Calculated properties

r2SCAN+rVV10 predicts that Ba2LaNbO6 [C2/m] has an incompressibility of 133 GPa.
r2SCAN+rVV10 predicts that Rb2Hg3Se4 [Ibam] has a lowest antisite pair formation energy of 1.85 eV.
r2SCAN+U predicts that In11Mo12SbO48 [C2/m] (remark: the magnetic order is undecided) has a highest magnetic moment on any atom of 1.06 μB, a saturation magnetic polarisation J_s of 0.03 T and an energetic preference for ferromagnetism over the lowest-lying alternative ordering of 0.0 meV per magnetic atom.
r²SCAN gives Magnéli phase Ti8O15 (remark: the magnetic order is undecided) a magnetic moment per atom of 0.04 μB per atom.
r²SCAN gives Ba3Cu2O6 [I4/mmm] a formation energy from the elements of -1.88 eV atom⁻¹.
r²SCAN gives LuPt [Pnma] an incompressibility of 121 GPa.
r2SCAN+rVV10 predicts that CdAlSbSe [R3m] has a formation energy from the elements of -0.51 eV atom⁻¹.
NEVPT2 predicts that LiZnP (lithium zinc phosphide) [F-43m] has a position of the ⁴A_2(⁴F) → ⁴T_1(⁴F) band of Co²⁺ of 0.831 eV and a d–d excitation energy to the ⁴T_1(P) state of Co(II) of 2.30 eV.
r²SCAN gives TaMnCo4 [F-43m] a formation energy from the elements of -0.15 eV atom⁻¹.
HSE06 with spin-orbit coupling where it matters, at 300 K predicts that ordered Cd0.2Zn0.8Se [I-4m2] has a hole density-of-states effective mass (HSE06) of 0.65 m0.
r²SCAN predicts that the (101) surface of CaCu6In6 [Immm] has a surface energy of 0.91 J m⁻².
LDA predicts that Zr4GaN2 [Cmcm] (compare: mixture) has a V_0 (LDA) of 14.95 Å^3/atom and a formation energy in the local density approximation of -1.485 eV atom⁻¹.
r2SCAN+rVV10 gives Ag2CdSiTeS3 [Cm] a G-modulus of 16 GPa and a tensile modulus of 43 GPa.
r²SCAN gives Pd4AgAl [C2/m] a magnetic moment per atom of 0.00 μB per atom.
r2SCAN+rVV10 predicts that Al5As3S3 [Pmm2] has an incompressibility of 54 GPa.
a calculation of effective masses (r2SCAN on HSE06's structure, without spin-orbit coupling) gives Ag2SiS3 [P2_1/c] an electron effective mass for density of states calculations of 0.27 m0, a m*_DOS,h of 3.83 m0, an avg. m_h* of 2.11 m0, a smallest splitting between the lowest and next conduction bands near the conduction band minimum of 1.10 eV, a smallest principal value of the conduction-band effective mass tensor of 0.26 m0 and a m*_e along the heaviest axis of 0.31 m0.